AM05 run on Pd2SrGeP (space group I4mm, tetragonal) finished: density of states within about 0.2 eV of the Fermi level = 0.453 states/eV per atom
PBEsol run on AlCu2Rh (space group P4mm, tetragonal) finished: density of states within about 0.2 eV of the Fermi level = 0.384 states/eV per atom, mean Fermi velocity = 4.860 10⁵ m/s, shear modulus (Hill average) = 59.36 GPa, Young's modulus (Hill average) = 160.3 GPa, Drude plasma energy (mean over directions) = 5.007 eV, Drude plasma energy (in the basal plane) = 5.529 eV
HSE06 run on Zn2CdBe2S5 (space group R3m, rhombohedral), +3% biaxial strain parallel to (11-20), zero out-of-plane strain finished: lowest optical phonon at the zone centre (negative if imaginary) = 45.95 cm⁻¹
DD-r²SCANH+SOC run on CsO (space group Cmce, orthorhombic), +1.5% [010] uniaxial strain finished: computed band gap = 4.81 eV
r²SCAN run on GaHg3Sr (space group I4mm, tetragonal), at the lattice parameters of SrZn3Ga finished: lowest optical phonon at the zone centre (negative if imaginary) = 27.44 cm⁻¹
B3PW91 run on TiK2F6 (space group Fm-3m, cubic) finished: computed band gap = 7.48 eV
HSE06 run on In2GeTe (space group I-42d, tetragonal) finished: computed band gap = 0.38 eV
PBEsol run on VInO2 (space group R-3m, rhombohedral), under +1.5% shear between [0001] and [1-100] (remark: without LO-TO splitting) finished: top optical phonon = 486 cm⁻¹